Computed values

compound & space group & method & remark & result & measured \\
\hline
HgPbS$_{2}$ & P$\bar{4}$m2, #115 & r²SCAN & - & density 6.402 g/cm3; nearest-neighbor distance averaged over all atoms 2.652 Å; mean Hg–neighbor distance (4 nearest neighbors) 2.589 Å; mean Pb–neighbor distance (4 nearest neighbors) 2.841 Å & - \\
ZrNb$_{2}$N & P4/nmm, #129 & r²SCAN & - & density 7.857 g/cm3; nearest-neighbor distance averaged over all atoms 2.321 Å; a-axis lattice constant 3.313 Å; c-axis length 11.21 Å; mean Zr-site bond distance (CN = 5) 2.317 Å & - \\
full-Heusler Ba$_{2}$AuSb & - & r²SCAN & doubtful: two programs disagree under PBEsol & density 6.980 g/cm3 & - \\
NbCo$_{2}$Ti & Fm$\bar{3}$m, #225 & r²SCAN & - & density 7.675 g/cm3; nearest-neighbor distance averaged over all atoms 2.629 Å; a-axis lattice constant 6.072 Å; mean Ti-site bond distance (CN = 8) 2.629 Å & - \\
sodium cyanide & Pnma, #62 & HSE06 & - & density 1.014 g/cm3; nearest-neighbor distance averaged over all atoms 1.587 Å; lattice constant b 4.318 Å; mean Na-site bond distance (CN = 4) 2.465 Å & NaCN (Fm-3m): density 1.6 g/cm³ (298 K) \\
Sn$_{4}$P$_{5}$N$_{3}$ & R3, #146 & r²SCAN & - & density 5.478 g/cm3; nearest-neighbor distance averaged over all atoms 2.005 Å; a-axis lattice constant 8.378 Å; c-axis length 10.05 Å; average N nearest-neighbor distance 1.724 Å; average P nearest-neighbor distance 1.874 Å & - \\
TiOs2Pb & Fm-3m & r²SCAN & - & density 16.24 g/cm3; nearest-neighbor distance averaged over all atoms 2.763 Å; a-axis lattice constant 6.382 Å; mean Pb-site bond distance (CN = 8) 2.763 Å & - \\
B19 nickel titanium & - & r²SCAN & - & density 6.613 g/cm3; nearest-neighbor distance averaged over all atoms 2.522 Å; a-axis lattice constant 4.089 Å; lattice constant b 2.853 Å; c-axis length 4.587 Å; mean Ni-site bond distance (CN = 12) 2.657 Å & TiNi (phase not stated): density 6.4 g/cm³ \\
Ba$_{2}$Sb$_{3}$AsBi$_{2}$ & P1, #1 & r²SCAN & - & density 6.487 g/cm3; nearest-neighbor distance averaged over all atoms 2.931 Å; a-axis lattice constant 5.416 Å; lattice constant b 7.797 Å; c-axis length 8.022 Å; mean As–neighbor distance (2 nearest neighbors) 2.697 Å & - \\
CsRbPdCl$_{4}$ & Pmmm, #47 & HSE06 & - & density 3.047 g/cm3; nearest-neighbor distance averaged over all atoms 2.653 Å; a-axis lattice constant 4.534 Å; lattice constant b 7.299 Å; c-axis length 7.685 Å; mean first-shell distance at the Cl site 2.313 Å & - \\
ZnGa$_{2}$SeS$_{3}$ & Cm, #8 & HSE06 & - & density 4.116 g/cm3; nearest-neighbor distance averaged over all atoms 2.321 Å; a-axis lattice constant 7.412 Å; lattice constant b 7.505 Å; c-axis length 6.592 Å; β angle of the conventional unit cell 123.3 degrees & - \\
CsAg$_{2}$Bi & Pmmn, #59 & r²SCAN & - & density 6.685 g/cm3; nearest-neighbor distance averaged over all atoms 3.030 Å; a-axis lattice constant 4.934 Å; lattice constant b 7.609 Å; c-axis length 7.379 Å; mean Ag-site bond distance (CN = 6) 2.895 Å & - \\
PdPtGe$_{2}$ & Pmn2$_{1}$, #31 & r²SCAN & - & density 11.39 g/cm3; nearest-neighbor distance averaged over all atoms 2.486 Å; a-axis lattice constant 3.655 Å; lattice constant b 5.756 Å; c-axis length 6.191 Å; mean Pt–neighbor distance (10 nearest neighbors) 2.743 Å & - \\
Ca$_{4}$Mg$_{4}$SnGe$_{3}$ & I4mm, #107 & r²SCAN & - & density 3.343 g/cm3; nearest-neighbor distance averaged over all atoms 2.916 Å; a-axis lattice constant 6.307 Å; c-axis length 14.84 Å; mean Sn–neighbor distance (9 nearest neighbors) 3.086 Å; mean Ge–neighbor distance (9 nearest neighbors) 3.041 Å & - \\
HfTaTi$_{2}$N$_{2}$ & Pm, #6 & r²SCAN & - & density 10.09 g/cm3; nearest-neighbor distance averaged over all atoms 2.116 Å; a-axis lattice constant 4.928 Å; lattice constant b 3.067 Å; c-axis length 5.261 Å; β angle of the conventional unit cell 91.33 degrees & - \\
ZnAg & I4$_{1}$/amd, #141 & r²SCAN & - & density 9.219 g/cm3; nearest-neighbor distance averaged over all atoms 2.695 Å; a-axis lattice constant 3.811 Å; c-axis length 8.597 Å; mean Zn-site bond distance (CN = 12) 2.813 Å & - \\
As$_{2}$Sb$_{2}$S$_{3}$ & R$\bar{3}$m, #166 & rVV10 & - & density 4.773 g/cm3; nearest-neighbor distance averaged over all atoms 2.706 Å; a-axis lattice constant 3.915 Å; c-axis length 38.48 Å; mean As-site bond distance (CN = 6) 2.694 Å & - \\
Mo$_{8}$Pd & I4/mmm, #139 & r²SCAN & - & density 10.30 g/cm3; nearest-neighbor distance averaged over all atoms 2.684 Å; a-axis lattice constant 9.427 Å; c-axis length 3.170 Å; mean first-shell distance at the Mo site 2.836 Å & - \\
Cd$_{2}$HgZn$_{2}$Se$_{5}$ & R3m, #160 & r²SCAN & - & density 5.967 g/cm3; nearest-neighbor distance averaged over all atoms 2.537 Å; a-axis lattice constant 4.195 Å; c-axis length 52.09 Å; mean Se-site bond distance (CN = 4) 2.584 Å & - \\
Ti$_{2}$Si & P6$_{3}$/mmc, #194 & r²SCAN & - & density 4.581 g/cm3; nearest-neighbor distance averaged over all atoms 2.586 Å; a-axis lattice constant 4.421 Å; c-axis length 5.304 Å; shortest Ti nearest-neighbor distance 2.552 Å & - \\
Nb4V2CN & P-3m1 & r²SCAN & - & density 7.241 g/cm3; nearest-neighbor distance averaged over all atoms 2.346 Å; a-axis lattice constant 3.074 Å; c-axis length 14.00 Å; mean Nb-site bond distance (CN = 3) 2.188 Å & - \\
Sc$_{4}$In$_{2}$AsTe & Cmmm, #65 & PBEsol & - & density 5.443 g/cm3; nearest-neighbor distance averaged over all atoms 2.793 Å; a-axis lattice constant 8.542 Å; lattice constant b 11.45 Å; c-axis length 3.817 Å; mean In-site bond distance (CN = 6) 2.868 Å & - \\
Na$_{2}$CdSiS$_{3}$Te & Cm, #8 & HSE06 & - & density 3.336 g/cm3; nearest-neighbor distance averaged over all atoms 2.393 Å; a-axis lattice constant 8.033 Å; lattice constant b 7.867 Å; c-axis length 7.006 Å; β angle of the conventional unit cell 112.7 degrees & - \\
LuSeO$_{3}$F & P2$_{1}$/m, #11 & HSE06 & - & density 5.499 g/cm3; nearest-neighbor distance averaged over all atoms 1.842 Å; a-axis lattice constant 4.329 Å; lattice constant b 6.915 Å; c-axis length 6.500 Å; β angle of the conventional unit cell 94.99 degrees & - \\
Mn$_{4}$C$_{5}$ & I4/m, #87 & r²SCAN & - & density 5.599 g/cm3; nearest-neighbor distance averaged over all atoms 1.960 Å; a-axis lattice constant 6.419 Å; c-axis length 4.029 Å; mean Mn-site bond distance (CN = 6) 2.020 Å & - \\
Ca$_{2}$Al$_{3}$GaTe$_{8}$ & Pm, #6 & r²SCAN & - & density 4.619 g/cm3; nearest-neighbor distance averaged over all atoms 2.736 Å; a-axis lattice constant 6.682 Å; lattice constant b 11.55 Å; c-axis length 6.687 Å; β angle of the conventional unit cell 119.3 degrees & - \\
TaV$_{2}$SiC$_{4}$ & P3m1, #156 & r²SCAN & - & density 6.339 g/cm3; nearest-neighbor distance averaged over all atoms 1.947 Å; a-axis lattice constant 3.188 Å; c-axis length 10.68 Å; mean Ta-site bond distance (CN = 4) 2.061 Å & - \\
SrIrZn & P$\bar{6}$m2, #187 & r²SCAN & - & density 8.354 g/cm3; nearest-neighbor distance averaged over all atoms 2.735 Å; a-axis lattice constant 4.258 Å; c-axis length 4.370 Å; mean Ir-site bond distance (CN = 3) 2.458 Å & - \\
InFeCl6 & P-1 & HSE06 & - & density 3.380 g/cm3; nearest-neighbor distance averaged over all atoms 2.413 Å; a-axis lattice constant 6.230 Å; lattice constant b 6.230 Å; c-axis length 6.659 Å; mean Cl-site bond distance (CN = 2) 2.468 Å & - \\
FeCu$_{4}$In & F$\bar{4}$3m, #216 & PBEsol & not the ground state & density 8.944 g/cm3; nearest-neighbor distance averaged over all atoms 2.538 Å; a-axis lattice constant 6.808 Å; mean Fe-site bond distance (CN = 16) 2.853 Å & - \\
Ga$_{3}$P$_{2}$As & P$\bar{4}$m2, #115 & r²SCAN & - & density 4.550 g/cm3; nearest-neighbor distance averaged over all atoms 2.382 Å; a-axis lattice constant 3.905 Å; c-axis length 16.56 Å; mean Ga-site bond distance (CN = 4) 2.391 Å & - \\
Ga$_{2}$Br$_{4}$ICl & Cm, #8 & HSE06+D3 & - & density 4.386 g/cm3; nearest-neighbor distance averaged over all atoms 2.509 Å; a-axis lattice constant 6.480 Å; lattice constant b 11.22 Å; c-axis length 6.840 Å; β angle of the conventional unit cell 108.9 degrees & - \\